Computed values

When an O atom (neighbours Ga at 1.86 Å (which has 4 O), Zn at 2.02 Å (4 O), Zn at 2.11 Å (4 O), Zn at 2.14 Å (4 O)) in amorphous Ga-Zn oxide (Ga:Zn = 1:5) (defect-free, quenched sample 6, 1 eV broadening, energy scale calibrated to ZnO's measured peak) is calculated with LAK with a full core hole on r2SCAN geometries (remark: such values missed their lab check; a learned potential made the glass), the O K-edge absorption onset at a cross section of 0.25 Mb is 532.41 eV, the normalized first moment of the O K-edge XAS spectrum over 528–548 eV is 538.27 eV, the O K-edge XAS peak position (1st of 2 peaks) is 534.7 eV and the energy position of oxygen K-edge XANES peak 2 of 2 is 545.2 eV.
We ran r2SCAN+rVV10//rev-vdW-DF2 on Co(EtCp)2 adsorbed on Si-terminated CoSi2(111) precovered with 5.4 Cl per nm² (1.49 nm² cell) (remark: the same calculation in rev-vdW-DF2 missed its lab check on clean surfaces; includes a transfer of charge that depends on the cell, and is probably overstated) and found that its adsorption energy (negative values indicate binding) is -2.24 eV and its coverage-induced change in adsorption energy from the clean surface (positive if weaker) is -0.28 eV.
When the reaction Al(CH3CH(CH2)CH3)I2* → AlI2* + CH3CH(CH2)CH3* on Al/Cu-terminated η2-CuAl(001) (axes b < c < a) is calculated with r2SCAN+rVV10//rev-vdW-DF2 (remark: this method puts whole depositions too far uphill), the ΔE of reaction with adsorbates at infinite separation is 0.23 eV.
When a bilayer of GaSe-type GaInS2 (S-Ga-In-S from the bottom) on ZrS2 sliding from AbC AccA to AbC BaaB stacking (sites lettered from the bottom, anions in capitals, strained to a common lattice) is calculated with optB86b-vdW (remark: not checked against measurements; this method probably binds layers somewhat too strongly), the interlayer binding energy (in AbC AccA stacking) is 20.16 meV/Å², the activation energy for interlayer sliding from AbC AccA stacking is 19.44 meV per unit cell, the ΔE_slide/A out of AbC AccA stacking is 1.650 meV/Å^2 and the ΔEs per unit cell, starting from AbC BaaB stacking is 8.47 meV per unit cell.
When the Si_Y-Al_Y complex in cubic yttrium sesquioxide (charge -1, on the Y site with 6 O at 2.28 Å and the Y site with 6 O at 2.25 to 2.33 Å) is calculated with r2SCAN meta-GGA (remark: such values missed their lab check, which had only other elements), the Y 3d binding energy shift relative to defect-free bulk in the initial-state approximation (single atom 5.4 Å from the defect centre) is -0.07 eV.
When the transition state for diffusion of N into the ferromagnetic Co(0001) surface (the most weakly bound atom of an adsorbed layer of 10.5 N atoms/nm² (5 per cell), with the others left on the surface, between its most stable site up to 2.15 Å deep and that 2.15 to 4.3 Å deep) is calculated with rev-vdW-DF2, the largest atomic displacement in the host lattice caused by all the cell's nitrogen atoms together is 0.42 angstrom and the substrate distortion energy E_dist per cell from all nitrogen atoms combined is 2.01 eV.
We ran HSE06 hybrid DFT on the O_i-Hf_La complex in hexagonal lanthanum sesquioxide (P-3m1) (in its lowest form at each charge) (remark: not checked against measurements) and found that its hydrostatic strain-induced shift in formation energy for charge state q = -1 at ΔV/V = -1.5%, with EF at the valence band maximum is 81 meV, its hydrostatic strain-induced shift in formation energy for charge state q = -1 at ΔV/V = +1.5%, with EF at the valence band maximum is -80 meV, its formation enthalpy change of the defect in charge state -1 with -2% equibiaxial strain in the (001) plane, Fermi energy at the valence-band edge is -212 meV, its formation enthalpy change of the defect in charge state -1 with +2% equibiaxial strain in the (001) plane, Fermi energy at the valence-band edge is 52 meV, its formation energy at -1% strain under [100] uniaxial stress relative to the unstrained crystal, charge state -1, energetically most favourable orientation, Fermi level at the valence band maximum is -53 meV and its formation energy at +1% strain under [100] uniaxial stress relative to the unstrained crystal, charge state -1, energetically most favourable orientation, Fermi level at the valence band maximum is -7 meV.
When a shorted Hf0.5Zr0.5O2-based FeCAP (Pca21 phase, (111) orientation) with Pt(111) electrodes (6 cation planes thick, ordered alloy, fcc Pt strained to fit the film, abrupt single-domain model, polarization counted from cubic fluorite, with 1/2 O added and 1/2 H added for each outermost cation at its top interface, polarized toward the top interface, at the interface that the polarization points toward) is calculated with r2SCAN+rVV10 (remark: not checked against measurements; an electrode reconstructed; the film reconstructed here), the areal density of O-H bonds is 4.4 per nm², the shortest length of O-H bonds is 0.98 Å and the mean length of O-H bonds is 0.99 Å.
When the reaction In-O + CH3OH → In-OCH3 + H-O of one molecule with one In-O bond in In2O3 in non-crystalline form (at one 2.23 Å bond picked for a low transition state, with the attacked In bonded to 5 O, and the leaving O to 4 In at angles of 95°, 109° and 111° to the bond, in the product) is calculated with r2SCAN+rVV10 (remark: a learned potential made the glass; other bonds change too; the molecule falls apart with no barrier), the distance between the attacked In and the leaving O is 3.48 angstrom, the distance of the molecule's oxygen atom from the attacked indium atom is 2.11 angstrom, the O(molecule)–H(transferred) distance is 1.41 angstrom and the O···H distance (leaving atom to transferred atom) is 1.02 angstrom.
When the reaction dmap* → CH3CHCH2N(CH3)CH3* + O* on Ni/Si-terminated NiSi(010) (axes b < a < c) (dmap: 1-dimethylamino-2-propoxide) is calculated with r2SCAN+rVV10//rev-vdW-DF2 (remark: the same calculation in rev-vdW-DF2 missed its lab check), the reaction barrier measured from the adsorbed reactant is 1.46 eV.
When the Si_Al-Ge_Al complex in wurtzite aluminium nitride (charge +1, spin 1/2, about Cs symmetry, nucleus: Al with 4 N at 1.88 to 1.90 Å, 6.21 Å from the atom with the most spin, mean of 2 alike) is calculated with DD-PBE0 on HSE06 geometries (remark: this charge is never the stable one; rough, as it's sensitive to the k-mesh; the isotropic part lacks core polarization), the a_iso(²⁷Al) is 9.41 MHz and the ²⁷Al anisotropic hyperfine constant b (A∥ = a + 2b) is 0.18 MHz.
We ran harmonic transition-state theory on rev-vdW-DF2 on the elementary step Al(C2H5)3* ⟶ Al(C2H5)2* + C2H5* on Al3Ta(110) (Al termination) precovered with 7.2 CH3/nm² (1.4 nm² cell) (remark: this method missed its lab check on clean surfaces' barriers; it may split as it lands; the layer has a lower arrangement that the search missed; only an estimate, as no saddle converged; may be too fast, as any rise to the separated fragments isn't counted) and found that its base-10 logarithm of the forward reaction rate constant in s⁻¹ at 200 °C is -7.9, its base-10 logarithm of the forward reaction rate constant in s⁻¹ at 300 °C is -4.7 and its base-10 logarithm of the forward reaction rate constant in s⁻¹ at 400 °C is -2.5.